First-principles data

The (221) surface of Sc2AlSi2 (space group P4/mbm) was studied in r2SCAN+rVV10, where its surface formation energy equals 1.6 J/m². PtIrTe3 (space group R-3m) was studied in the Boltzmann equation for a metal (r2SCAN, scaled by Ziman's formula, with PBEsol's spin-orbit correction), where its phonon contribution to the resistivity at 77 K from Ziman's formula with the r2SCAN functional and any spin-orbit coupling (SOC) correction equals 8.28 μΩ·cm.